Simulation summary

Q: What does ωB97X-D3(BJ) give for the gas-phase protolysis RuCp2 + HCOOH → Ru(HCOO)Cp + CpH?
A: The length of the newly formed Ru–O bond in the first product is 2.16 Å, the first-product Mayer bond order for the newly created Ru–O bond is 0.78, the Hirshfeld partial charge on the Ru atom of the first product is 0.38 e, the distance between the newly bonded H and C atoms in the second product is 1.11 Å and the Mayer bond order of the new H-C bond in the second product is 0.92.

Task: estimate the ωB97X-D3(BJ) result for gaseous RuO2I⁻ (singlet, anion of: iododioxoruthenium).
Answer: Ru–O distance (center to ligand) 1.667 Å, distance between the ruthenium and iodine atoms 2.604 Å, I-Ru-O bond angle 111 deg and angle subtended at Ru by two O atoms 139 deg